DFT results

* CaZrO3 [R3c]: rigid-ion Morse (force field) bulk modulus 184 GPa [observed: CaZrO3 (GdFeO3-type perovskite, Pnma): bulk modulus 154 GPa (isothermal, from high-pressure compression)]
* TiVC [I41md]: PET-OMat-S (machine-learned potential) bulk modulus 160 GPa
* Rb2AuBi [Cmcm]: DFT (PBEsol) bulk modulus 15 GPa
* Ta3HfO8 [Pmmm]: SevenNet-0 (machine-learned potential) bulk modulus 213 GPa
* AlInGa6Te6Se2 [Cm]: PET-OMat-S+D3(BJ) (machine-learned potential) bulk modulus 28 GPa
* CsRu2P2 [I4/mmm]: HSE06 hybrid DFT bulk modulus 58 GPa
* HfFeNi4 [R3m]: PET-OMat-S (machine-learned potential) bulk modulus 177 GPa
* Al2Si2S3O3 [P1]: DFT (PBEsol) bulk modulus 100 GPa
* TaNiSi [P-62m]: DFT (PBEsol) bulk modulus 229 GPa
* Li2AgAsSeS3 [Cm]: PET-MAD-S 1.6 (machine-learned potential) bulk modulus 38 GPa
* AcZnPO [P4/nmm]: DFT (PBEsol) bulk modulus 77 GPa
* Ga4Al4As6BiSb [Pm]: PET-MAD-S 1.6 (machine-learned potential) bulk modulus 59 GPa
* La5YSb6 [C2/m]: DFT (PBEsol) bulk modulus 58 GPa
* ZrSnS4 [P21]: DFT (PBEsol) bulk modulus 78 GPa
* La5NS4 [R-3m]: SevenNet-0 (machine-learned potential) bulk modulus 87 GPa
* Ta5Te4 [I4/m]: DFT (PBEsol) bulk modulus 102 GPa
* Rh2ZnIn5 [P42/m]: PET-OMAD-S (machine-learned potential) bulk modulus 92 GPa
* La4AsN3 [Pm-3m]: DFT (PBEsol) bulk modulus 101 GPa
* Ca2AlGeP [P21/m]: DFT (PBEsol) bulk modulus 53 GPa
* Co3Cu5 [R-3m]: DFT (PBEsol) bulk modulus 188 GPa
* AgAuPdSn [F-43m]: PET-OMat-S (machine-learned potential) bulk modulus 103 GPa
* BaPdO3 [P63mc]: SevenNet-0 (machine-learned potential) bulk modulus 51 GPa
* Rb2VCl3F [Immm]: DFT (PBEsol) (remark: not the ground state) bulk modulus 30 GPa
* TiTa5Al2C4 [P-3m1]: HSE06 hybrid DFT bulk modulus 235 GPa
* V6AlFeN2 [Amm2]: r2SCAN meta-GGA bulk modulus 226 GPa
* K2Sr2STe2 [Immm]: r2SCAN meta-GGA bulk modulus 23 GPa
* CdSnPSb [Cc]: DFT-LDA bulk modulus 55 GPa
* Ti6Fe3CoZn2 [I4mm]: PET-OMat-S (machine-learned potential) bulk modulus 140 GPa
* PdSnS4 [P-1]: SevenNet-l3i5+D3(BJ) (machine-learned potential) bulk modulus 51 GPa
* BiSbSeTe2 [Cm]: PET-OMat-S+D3(BJ) (machine-learned potential) bulk modulus 34 GPa
* Cr2Ag2SbS6 [C2/m]: SevenNet-l3i5 (machine-learned potential) bulk modulus 46 GPa
* CoCu [R-3m]: SevenNet-0 (machine-learned potential) bulk modulus 173 GPa